r2SCAN+rVV10 on r2SCAN geometries run on TaN [P6̄m2], decohesion between adjacent (0001) planes, structure type WC, stepped cleavage surfaces, lateral cell size 2.94 × 5.09 Å (remark: not checked against measurements; may be of another magnetic state; r2SCAN probably overstates the clean faces' magnetism) finished: relaxed work of separation W_sep for the lowest-energy structure found with r2SCAN (both surfaces combined) = 7.80 J m-2
RPBE on rescaled PBEsol geometries run on Co [P6₃/mmc], cleavage along a (0001) plane doped with Cd at Co sites, 4.78 Cd atoms/nm² (1 per 4 primitive surface cells), charge-neutral supercell, cleaved between atomic layers 1.98 Å apart (remark: not checked against measurements) finished: relaxed work of separation W_sep (both surfaces combined) = 2.28 J m-2